DFT results

When AgCuNiSn (Ama2) is calculated with HSE (remark: doubtful: it includes the strain energy of another functional's geometry), the formation energy is -0.02 eV/atom.
When the (1 0 1) facet of Pd₄As (P-42₁c) (7.6-Å-thick slab) is calculated with r²SCAN, the surface energy is 1.46 J/m2.